InSb (space group F-43m) doped with 4.5×10²⁰ cm⁻³ Zn occupying 3.12% of the In sublattice, periodic array of neutral dopants, at the undoped r2SCAN+rVV10 lattice, no spin-orbit coupling by LAK on r2SCAN geometries (remark: not checked against measurements) => dopant scattering strength for holes 0.25 eV from the band edge at scattering vector 0.48 Å⁻¹, as rms matrix element times cell volume 32 eV Å³
C-doped GaAlAs2 (P-4m2, 1.56% of As sites substituted, 3.4×10²⁰ cm⁻³), ordered alloy, periodic array of neutral dopants, at the undoped r2SCAN lattice, no spin-orbit coupling by LAK on r2SCAN geometries (remark: not checked against measurements) => dopant scattering strength for holes 0.17 eV from the band edge at scattering vector 0.48 Å⁻¹, as rms matrix element times cell volume 9 eV Å³
HfS2:N (space group P-3m1) with N substituting 2.08% of S, [N_S] = 6.2×10²⁰ cm⁻³, bulk layered crystal, periodic array of neutral dopants, at the undoped r2SCAN+rVV10 lattice, no spin-orbit coupling by TASK on r2SCAN+rVV10 geometries (remark: not checked against measurements) => dopant scattering strength for holes 0.04 eV from the band edge at scattering vector 0.58 Å⁻¹, as rms matrix element times cell volume 26 eV Å³